1. TiNbTc₂(110) in Fm-3m, no. 225: DFT-r2SCAN work function 4.49 eV
2. Tm6Cu2Al in Immm: r2SCAN+rVV10 shear modulus 30 GPa, Young's modulus 79 GPa
3. ZrRh₃B in Pm-3m, no. 221: r2SCAN+rVV10 shear modulus 109 GPa, Young's modulus 284 GPa
4. BiSb2Te3 in P-3m1: r2SCAN+rVV10 magnetic moment 0.00 μB per atom